DFT results

Q: What does PBEsol+D3 give for MgCd3Zn2Se6 [P3m1, trigonal]?
A: The m_h* (harmonic average over directions) is 0.273 mₑ.